{"formula": "bare cubic TaN(100), distorted", "case": "surface Ta atom (bonded to H and 5 N; 0.6 Å below the adsorbate-free surface's top heavy atom; one of 3 alike) beside intact adsorbed SiH3(NiPr2), coverage 0.65 per nm²", "xc": "RPBE ΔSCF on r2SCAN+rVV10 geometries", "remark": "its lab check passed, but had no case like this; the thin slab distorts; the surface is metastable, as it has a lower form; the slab is probably too thin, so it may be 0.4 eV off; its calibration, in a metal, may not carry over; at best metastable, as a reacted form is lower", "core-level Ta 4f7/2 binding energy (from the Fermi level, calibrated to one measured line) [eV]": 23.62}